Computed values

With r²SCAN, we obtain for Al₂CaP₄Sr₂ (C2/m) (300 K) a median speed (heat carriers along the worst direction) of 2.3 km/s and a median lifetime (heat carriers along the worst direction) of 11 ps.

With r²SCAN, we obtain for SrSn(AsO4)2 (C2/m) (remark: has imaginary modes; without LO-TO splitting) a highest zone-center phonon frequency of 933 cm⁻¹.

Calculations on AlGaSTe (P3m1) with r2SCAN+rVV10 and r2SCAN yield a largest shear thickness coupling k2 of 1.1 %, a largest clamped film e31f of 0.25 C/m² and a largest harvesting figure of 0.67 GPa.

With r2SCAN+rVV10, we obtain for Cu4HfTe4 (I-42m) (remark: without LO-TO splitting) a highest zone-center phonon frequency of 218 cm⁻¹.

With r²SCAN, we obtain for La₂MnN₃ (Immm) (remark: without LO-TO splitting) a highest zone-center phonon frequency of 510 cm⁻¹.

Calculations on Zr3Ni4Bi2Sb2 (I-42m) (at 600 K) with r²SCAN yield a lattice thermal conductivity of 3.1 W/(m K), an isotopically pure lattice thermal conductivity of 3.1 W/(m K), a lattice thermal conductivity in 100 nm grains of 2.1 W/(m K), a lattice thermal diffusivity of 1.6 mm²/s, an isochoric heat capacity of 1.96 MJ/(m³ K) and a heat capacity weighted anharmonic linewidth percent of frequency of 1.6.

With r²SCAN, we obtain for Am₂Ge₂O₇ (Fd3̄m) (600 K) a frequency below which heat is carried (50%) of 56 cm-1 and a frequency below which heat is carried (90%) of 216 cm-1.

Calculations on O₆VY₃ (R3̄) (600 K) with r2SCAN+U yield a lattice thermal conductivity (a) of 2.7 W/(m K), a lattice thermal conductivity (b) of 2.7 W/(m K) and a lattice thermal conductivity (c) of 2.5 W/(m K).